Relaxed structures from a DFT study of the reaction Si-O + CH3OH → Si-OCH3 + H-O of one molecule with one Si-O bond in amorphous silicon oxycarbide with 9% C and no H (modelled as Si42C10O64)

They can include metastable forms, forms that only their symmetry keeps from distorting, and reference structures, such as a clean host or a free molecule. Many lattices were held, and may come from another functional. Learned potentials proposed many of the starting structures, and made any amorphous part.

A cell of the film with the gas or its products, at a minimum along the reaction's path (11 C, 4 H, 65 O and 42 Si atoms), relaxed in r2SCAN+rVV10:
122
Lattice="11.4653 -0.0098 0.0348 -0.0104 11.7536 -0.1837 0.0364 -0.1831 11.8966" pbc="T T T"
Si 0.999 6.143 -0.082
O 1.216 7.751 -0.056
Si 8.261 8.468 0.085
Si 5.429 9.333 0.229
O 3.486 0.525 0.293
Si 2.685 3.826 0.288
O 0.342 10.197 0.391
O 9.387 5.304 0.491
Si 5.708 3.82 0.554
O 1.264 3.201 0.781
Si 8.849 3.833 0.902
C 9.928 8.128 0.926
O 4.04 9.078 1.079
C 7.042 9.369 1.18
C 4.036 3.789 1.543
Si 10.122 6.337 1.509
C 8.024 1.017 1.623
C 0.405 5.749 1.643
C 7.167 3.948 1.731
Si 3.272 0.081 1.848
O 4.239 6.623 1.921
Si 0.494 10.754 1.882
O 11.304 0.461 1.984
Si 0.306 3.833 1.959
Si 7.624 11.036 1.968
C 10.074 3.112 2.069
O 2.074 10.862 2.144
O 9.209 10.673 2.169
O 4.679 11.259 2.173
Si 9.924 1.246 2.312
O 6.935 6.729 2.437
Si 3.877 8.132 2.393
Si 9.764 9.175 2.49
O 2.996 1.404 2.704
Si 7.118 2.34 2.676
Si 6.998 8.32 2.7
Si 4.002 5.244 2.751
O 2.286 7.96 2.856
Si 4.086 2.571 2.976
O 9.481 6.073 2.995
O 11.269 9.66 2.969
O 5.591 1.962 3.1
Si 6.872 5.238 3.08
Si 1.368 6.556 3.117
O 0.963 3.409 3.39
O 8.516 8.589 3.395
O 6.859 11.149 3.444
O 5.364 4.883 3.545
C 5.369 8.81 3.512
Si 5.303 10.64 3.527
Si 9.572 3.018 3.886
O 10.028 1.43 3.992
O 7.951 2.766 4.024
C 2.587 5.476 3.965
O 0.157 6.675 4.237
O 3.516 3.113 4.401
Si 10.214 5.882 4.448
Si 1.992 3.764 4.61
O 7.56 5.29 4.556
H 2.09 1.212 4.683
O 4.309 11.098 4.736
O 10.161 4.255 4.759
O 4.678 6.834 5.082
Si 5.594 8.118 5.205
O 1.682 1.838 5.302
Si 3.173 6.422 5.432
H 0.221 0.385 5.634
O 9.456 6.601 5.671
O 7.058 7.626 5.679
Si 7.878 6.237 5.822
O 2.254 7.738 5.859
O 1.23 4.183 6.026
C 0.699 1.212 6.158
Si 4.266 10.505 6.253
H 11.402 1.949 6.421
O 5.093 9.123 6.351
O 3.509 5.644 6.833
O 2.782 10.165 6.808
H 1.188 0.872 7.073
O 5.117 11.565 7.074
O 7.638 5.448 7.197
Si 2.113 8.714 7.175
Si 1.041 4.427 7.609
O 0.599 9.05 7.659
O 1.409 5.946 8.114
O 10.978 4.463 8.195
Si 2.995 6.279 8.241
O 3.01 7.907 8.325
O 2.059 3.42 8.404
O 10.406 7.192 8.498
Si 5.913 -0.088 8.638
O 6.744 1.293 8.642
O 9.619 9.937 8.57
Si 10.794 8.76 8.69
O 4.716 2.952 8.798
Si 7.593 5.212 8.792
O 6.992 10.49 8.752
O 7.153 3.732 9.215
Si 10.546 5.713 9.206
Si 3.382 3.678 9.321
O 3.642 5.314 9.364
O 6.498 6.265 9.366
Si 6.135 2.536 9.491
O 9.007 5.389 9.538
Si 8.391 10.401 9.595
O 4.679 0.081 9.703
O 11.232 8.856 10.223
O 11.468 5.684 10.579
O 8.401 9.155 10.623
O 8.44 0.044 10.693
O 3.168 2.981 10.775
Si 6.222 6.469 10.947
O 5.375 7.856 11.109
Si 4.896 0.35 11.291
C 6.051 1.932 11.333
O 8.772 2.636 11.501
O 5.692 5.023 11.527
O 5.551 10.641 11.481
O 7.636 6.847 11.646
Si 7.867 1.27 11.676
O 2.438 5.189 11.706
Si 11.442 8.56 11.771

A cell of the film after the reaction (11 C, 4 H, 65 O and 42 Si atoms), relaxed in r2SCAN+rVV10:
122
Lattice="11.4653 -0.0098 0.0348 -0.0104 11.7536 -0.1837 0.0364 -0.1831 11.8966" pbc="T T T"
Si 0.822 6.184 0.023
Si 11.293 8.748 -0.014
O 1.105 7.785 0.188
Si 8.275 8.61 0.179
O 0.117 10.306 0.218
O 3.572 0.759 0.316
Si 5.516 9.543 0.252
Si 2.567 3.925 0.364
Si 5.608 4.027 0.627
O 9.191 5.453 0.65
O 1.187 3.215 0.875
Si 8.725 3.957 1.04
C 9.872 8.213 1.097
O 4.151 9.349 1.092
C 7.066 9.496 1.253
O 11.136 0.752 1.597
C 7.872 1.159 1.576
C 3.91 4.055 1.629
Si 0.376 11.092 1.584
C 0.206 5.653 1.717
Si 9.979 6.401 1.71
O 1.952 11.148 1.725
Si 3.24 0.322 1.835
C 7.026 4.075 1.843
Si 7.57 11.192 1.926
Si 0.161 3.79 2.038
O 3.977 7.013 2.039
O 9.172 10.877 2.087
Si 9.736 1.276 2.228
C 9.904 3.16 2.202
O 4.518 11.439 2.37
Si 4.066 8.563 2.509
Si 9.823 9.415 2.547
O 6.974 6.911 2.579
O 2.855 1.627 2.665
Si 6.945 2.412 2.702
Si 3.838 5.572 2.77
Si 7.096 8.517 2.809
H 1.007 8.526 2.908
O 11.257 10.179 2.859
Si 3.913 2.783 3.033
O 5.399 2.135 3.129
Si 6.745 5.391 3.138
O 2.627 8.969 3.149
O 9.39 6.062 3.214
Si 0.849 6.365 3.325
O 0.35 7.909 3.278
O 6.874 11.45 3.416
O 0.866 3.47 3.503
O 8.597 8.845 3.505
O 5.196 5.272 3.598
C 5.538 9.086 3.598
Si 5.357 10.913 3.645
O 9.898 1.269 3.91
H 2.357 10.886 3.941
Si 9.378 2.831 3.986
C 2.437 5.742 4.006
O 7.763 2.611 4.087
C 2.28 9.84 4.221
O 3.325 3.254 4.486
H 1.267 9.615 4.537
Si 1.9 4.059 4.618
O 7.409 5.194 4.612
Si 9.914 5.568 4.697
O 11.472 5.874 4.682
O 4.499 11.341 4.944
O 9.814 3.965 5.033
O 4.313 7.369 4.986
H 2.942 9.616 5.032
Si 5.55 8.322 5.248
Si 2.987 6.676 5.503
O 6.866 7.522 5.688
Si 7.632 6.133 5.91
O 9.224 6.423 5.872
O 1.281 3.985 6.125
O 2.011 7.851 6.119
Si 4.411 10.681 6.433
O 5.283 9.322 6.472
O 3.573 5.844 6.794
O 2.966 10.242 7.06
O 7.279 5.363 7.259
O 5.249 0.026 7.389
Si 2.16 8.851 7.42
Si 1.026 4.391 7.678
O 0.702 9.293 7.957
O 1.456 5.913 8.101
O 10.961 4.524 8.24
Si 3.021 6.308 8.262
O 10.511 7.273 8.349
O 2.007 3.409 8.539
O 3.033 7.925 8.482
O 9.701 10.052 8.701
Si 6.034 0.075 8.76
O 6.836 1.474 8.793
Si 10.816 8.82 8.778
O 7.094 10.637 8.831
O 4.682 2.986 8.857
Si 7.476 5.346 8.856
Si 10.524 5.835 9.17
Si 3.349 3.703 9.405
O 3.655 5.326 9.373
O 8.949 5.615 9.422
O 6.427 6.442 9.421
O 7.079 3.924 9.452
Si 6.103 2.682 9.595
Si 8.477 10.566 9.7
O 4.775 0.186 9.795
O 11.073 8.586 10.327
O 11.342 5.803 10.621
O 8.49 0.245 10.734
O 8.455 9.361 10.766
O 3.163 3.072 10.89
Si 6.196 6.674 11.001
O 5.409 8.101 11.105
Si 4.973 0.552 11.358
C 6.015 2.136 11.399
O 8.726 2.832 11.583
O 5.701 10.897 11.621
Si 7.833 1.458 11.683
O 2.254 5.244 11.712
O 5.627 5.271 11.655
O 7.628 7.021 11.669

A cell of the film with the gas or its products, at a minimum along the reaction's path (11 C, 4 H, 65 O and 42 Si atoms), relaxed in r2SCAN+rVV10:
122
Lattice="11.5211 0.0333 0.2848 0.0338 11.5168 0.5109 0.2905 0.5199 11.7174" pbc="T T T"
O 0.303 8.864 0.414
Si 11.126 0.761 0.538
Si 7.978 7.413 0.575
O 4.934 2.687 0.786
C 4.355 5.547 0.8
O 7.705 10.922 0.929
H 8.305 10.178 1.09
H 6.055 9.638 1.166
O 9.828 1.412 1.283
O 1.682 4.484 1.341
H 5.754 11.384 1.262
Si 0.479 3.352 1.433
O 7.026 4.531 1.446
O 11.418 6.463 1.376
O 2.795 1.275 1.543
O 6.68 7.115 1.503
O 8.858 8.426 1.525
C 6.457 10.592 1.524
Si 10.042 5.617 1.555
Si 5.939 5.728 1.807
O 10.536 4.12 1.893
Si 0.587 9.323 1.937
Si 4.055 2.185 2.048
Si 3.005 5.152 2.071
C 0.326 11.15 2.114
O 7.491 1.534 2.311
Si 1.555 0.683 2.463
O 2.043 8.873 2.462
Si 8.982 1.077 2.595
H 6.525 10.524 2.621
O 9.33 6.27 2.854
O 4.955 1.198 2.964
C 0.823 2.343 3.017
O 2.642 6.468 2.993
Si 9.272 7.898 3.042
C 3.636 3.703 3.095
O 5.593 5.65 3.386
Si 6.405 1.681 3.478
O 9.124 11.011 3.509
C 10.814 8.718 3.561
Si 2.524 7.945 3.706
O 6.375 3.229 3.848
Si 10.635 10.527 3.781
O 9.627 1.743 3.937
Si 2.155 3.224 4.035
Si 5.15 4.233 4.063
O 2.241 11.226 4.124
O 8.147 8.085 4.177
O 3.957 8.57 4.192
Si 10.961 2.386 4.561
O 1.461 4.582 4.625
O 6.88 0.852 4.742
O 10.495 3.878 5.032
O 2.625 2.219 5.236
O 11.357 10.858 5.211
O 11.068 6.415 5.342
Si 11.25 8.032 5.287
C 1.48 8.455 5.273
Si 1.409 10.37 5.255
Si 11.558 4.919 5.647
O 3.651 6.498 5.623
O 5.952 7.735 5.578
Si 4.386 7.974 5.641
Si 7.432 8.318 5.589
O 5.094 4.34 5.669
O 7.391 9.902 5.837
O 11.631 1.742 5.933
Si 1.619 1.384 6.199
O 5.013 10.93 6.329
Si 6.613 11.223 6.307
Si 4.214 5.302 6.581
O 10.4 8.615 6.579
C 1.986 11.089 6.822
O 0.312 4.591 6.938
O 8.127 7.594 6.854
O 3 4.435 7.148
Si 1.927 8.085 7.135
C 3.737 8.649 7.303
Si 3.767 10.582 7.314
O 5.053 6.078 7.722
Si 9.281 8.31 7.74
O 7.239 11.722 7.698
O 1.904 1.793 7.75
Si 1.622 4.963 7.815
O 1.696 6.593 7.751
O 0.938 8.98 8.129
Si 0.977 10.585 8.335
Si 4.693 7.484 8.464
O 8.745 9.669 8.455
O 4.034 11.593 8.613
Si 2.722 0.823 8.809
O 11.115 11.445 8.832
O 9.734 7.269 8.892
O 6.058 8.201 8.963
Si 7.883 10.965 8.968
O 1.624 4.226 9.24
O 8.79 0.453 9.283
Si 10.34 0.82 9.489
O 10.523 2.446 9.452
O 1.832 11.031 9.665
O 3.912 6.978 9.794
O 6.581 10.575 9.878
O 2.916 1.816 10.047
O 10.772 5.071 9.956
Si 10.322 6.608 10.245
Si 6.292 9.061 10.327
Si 2.264 3.292 10.407
Si 10.591 3.593 10.627
O 11.664 7.488 10.594
O 3.643 4.137 10.747
O 6.532 4.755 10.813
O 7.709 8.635 10.972
O 9.05 3.716 11.284
O 5.017 8.747 11.306
Si 4.035 7.413 11.359
C 0.655 2.976 11.47
Si 5.029 4.505 11.529
O 10.961 11.937 11.468
Si 7.99 4.9 11.664
C 9.195 6.423 11.749
O 2.491 7.707 11.736
Si 0.892 7.855 11.676

A cell of the film with the gas or its products, at a minimum along the reaction's path (11 C, 4 H, 65 O and 42 Si atoms), relaxed in r2SCAN+rVV10:
122
Lattice="11.5211 0.0333 0.2848 0.0338 11.5168 0.5109 0.2905 0.5199 11.7174" pbc="T T T"
Si 11.129 0.77 0.516
Si 7.994 7.445 0.559
O 4.951 2.694 0.769
C 4.369 5.556 0.775
O 9.788 1.375 1.235
O 1.691 4.5 1.315
O 11.431 6.473 1.342
H 5.681 9.5 1.313
Si 0.485 3.371 1.408
O 7.042 4.545 1.415
H 7.174 10.468 1.442
O 2.791 1.3 1.506
Si 10.049 5.635 1.526
O 6.69 7.131 1.478
O 8.872 8.451 1.5
H 5.59 11.275 1.454
Si 5.957 5.741 1.78
C 6.138 10.379 1.775
O 10.541 4.134 1.865
Si 0.603 9.336 1.906
Si 4.052 2.205 2.023
Si 3.015 5.167 2.044
C 0.337 11.165 2.087
O 7.471 1.444 2.278
Si 1.562 0.7 2.435
O 2.064 8.894 2.435
Si 8.984 1.076 2.588
O 9.346 6.289 2.825
O 4.914 1.209 2.958
C 0.827 2.359 2.992
O 2.654 6.486 2.965
Si 9.286 7.923 3.008
C 3.639 3.721 3.067
O 6.154 10.243 3.197
O 5.614 5.65 3.359
Si 6.388 1.635 3.45
C 10.839 8.726 3.528
H 5.261 9.977 3.466
O 9.144 11.015 3.497
Si 2.522 7.957 3.682
O 6.377 3.207 3.76
Si 10.654 10.531 3.753
O 9.626 1.779 3.903
Si 2.161 3.243 4.008
Si 5.174 4.224 4.02
O 2.256 11.24 4.091
O 8.205 8.089 4.182
O 3.953 8.6 4.173
Si 10.967 2.404 4.537
O 1.468 4.603 4.594
O 6.876 0.915 4.776
O 10.505 3.893 5.017
O 2.629 2.239 5.21
C 1.487 8.465 5.248
Si 1.424 10.382 5.224
O 11.375 10.871 5.182
O 11.075 6.429 5.332
Si 11.252 8.045 5.262
O 5.969 7.815 5.538
O 5.123 4.338 5.628
Si 11.569 4.934 5.628
O 3.691 6.51 5.579
Si 4.402 7.996 5.62
Si 7.462 8.367 5.564
O 11.637 1.749 5.905
O 7.471 9.943 5.861
Si 1.628 1.398 6.17
O 5.049 10.913 6.316
Si 6.648 11.244 6.302
Si 4.25 5.312 6.538
O 10.403 8.634 6.553
O 8.123 7.617 6.839
C 2.003 11.102 6.791
O 0.339 4.593 6.913
O 3.033 4.456 7.12
Si 1.935 8.095 7.109
C 3.742 8.656 7.279
Si 3.786 10.59 7.289
O 1.914 1.805 7.722
O 5.091 6.099 7.673
O 1.712 6.602 7.723
Si 9.285 8.324 7.716
O 7.253 11.743 7.709
Si 1.649 4.971 7.788
O 0.943 8.992 8.096
Si 0.986 10.596 8.299
Si 4.713 7.493 8.43
O 8.763 9.681 8.453
O 4.046 11.605 8.587
Si 2.73 0.833 8.78
O 11.122 11.461 8.794
O 9.747 7.277 8.861
O 6.066 8.235 8.927
Si 7.899 10.972 8.966
O 1.645 4.233 9.213
O 8.805 0.437 9.322
O 10.525 2.455 9.426
Si 10.362 0.827 9.466
O 1.838 11.039 9.63
O 3.944 6.965 9.759
O 10.785 5.084 9.931
O 6.598 10.594 9.892
O 2.918 1.821 10.023
Si 10.332 6.623 10.217
Si 6.3 9.07 10.305
Si 2.271 3.297 10.387
Si 10.597 3.607 10.599
O 11.675 7.503 10.561
O 3.652 4.137 10.735
O 6.54 4.763 10.786
O 7.713 8.641 10.945
O 9.056 3.731 11.254
Si 4.048 7.408 11.324
O 5.019 8.75 11.272
C 0.653 2.988 11.449
O 10.999 11.947 11.435
Si 5.042 4.511 11.509
Si 8.002 4.923 11.632
Si 0.904 7.865 11.643
C 9.204 6.444 11.72
O 2.503 7.704 11.692
O 0.622 9.396 12.1

A cell of the film after the reaction (11 C, 4 H, 65 O and 42 Si atoms), relaxed in r2SCAN+rVV10:
122
Lattice="11.5211 0.0333 0.2848 0.0338 11.5168 0.5109 0.2905 0.5199 11.7174" pbc="T T T"
O 0.23 8.887 0.478
Si 7.893 7.451 0.65
Si 11.245 0.808 0.663
O 4.826 2.707 0.818
C 4.269 5.568 0.885
O 9.793 1.31 1.235
H 7.801 10.793 1.371
Si 0.429 3.384 1.536
O 1.615 4.519 1.452
O 6.927 4.539 1.541
O 11.33 6.495 1.465
O 2.703 1.25 1.625
Si 9.959 5.624 1.63
O 6.589 7.13 1.575
O 8.777 8.428 1.612
Si 5.853 5.744 1.891
O 10.473 4.131 1.976
Si 0.508 9.302 2.042
Si 3.971 2.172 2.079
Si 2.949 5.146 2.176
C 0.278 11.135 2.249
O 7.473 1.562 2.268
O 1.967 8.838 2.539
Si 1.496 0.667 2.592
Si 8.955 1.079 2.589
O 4.922 1.147 2.886
O 9.253 6.254 2.937
C 0.759 2.339 3.107
O 2.575 6.449 3.101
Si 9.184 7.884 3.108
C 3.569 3.661 3.18
Si 6.357 1.629 3.425
O 5.522 5.604 3.47
O 9.047 11.017 3.531
C 10.728 8.705 3.633
Si 2.451 7.927 3.797
O 9.57 1.765 3.921
O 6.299 3.14 3.932
Si 10.544 10.515 3.854
Si 2.086 3.195 4.139
Si 5.095 4.177 4.138
O 8.061 8.043 4.244
O 3.896 8.521 4.279
O 2.16 11.212 4.259
O 6.807 0.656 4.588
Si 10.878 2.382 4.623
O 1.39 4.559 4.711
O 10.409 3.87 5.09
C 1.397 8.432 5.348
O 11.238 10.831 5.297
O 2.494 2.176 5.352
O 10.992 6.391 5.396
Si 11.169 8.006 5.355
Si 1.286 10.341 5.353
O 5.856 7.493 5.623
Si 7.296 8.176 5.638
O 5.018 4.303 5.742
Si 11.477 4.899 5.715
O 3.521 6.441 5.717
Si 4.315 7.888 5.716
O 7.075 9.742 5.857
O 11.484 1.709 6.007
O 4.726 10.95 6.185
Si 6.342 11.122 6.178
Si 1.46 1.343 6.297
O 10.314 8.576 6.643
Si 4.112 5.243 6.658
O 8.051 7.506 6.896
C 1.806 11.047 6.929
O 0.213 4.565 7.007
O 2.907 4.352 7.215
Si 1.866 8.037 7.204
Si 3.622 10.586 7.331
C 3.681 8.623 7.362
O 6.882 11.64 7.578
O 4.924 6.018 7.818
O 1.643 6.538 7.807
Si 9.175 8.269 7.781
O 1.702 1.734 7.858
Si 1.536 4.913 7.876
O 0.879 8.892 8.22
O 8.574 9.649 8.384
Si 4.606 7.443 8.543
Si 0.866 10.492 8.471
O 3.948 11.663 8.566
O 8.615 0.64 8.781
Si 7.7 10.979 8.785
Si 2.631 0.798 8.858
O 9.643 7.268 8.973
O 6.001 8.107 9.036
O 10.971 11.187 9.177
O 1.509 4.196 9.307
Si 9.994 0.611 9.682
O 1.888 10.898 9.697
O 10.314 2.239 9.815
O 6.483 10.539 9.809
O 3.817 6.977 9.883
O 2.84 1.812 10.086
O 10.618 4.994 10.051
Si 10.223 6.563 10.316
Si 6.226 9.045 10.347
Si 2.192 3.29 10.471
O 11.584 7.427 10.673
Si 10.461 3.528 10.795
O 3.561 4.163 10.785
O 6.447 4.795 10.891
O 7.629 8.681 11.048
O 4.949 8.767 11.346
H 0.359 11.006 11.342
Si 3.956 7.442 11.437
O 8.934 3.716 11.471
H 7.312 11.373 11.504
O 9.412 11.38 11.536
O 11.715 11.996 11.486
H 8.012 1.321 11.648
C 0.628 3.027 11.597
Si 4.936 4.542 11.584
Si 0.808 7.849 11.74
Si 7.893 4.93 11.764
C 9.102 6.438 11.829
O 2.408 7.742 11.811
C 8.14 11.753 12.092
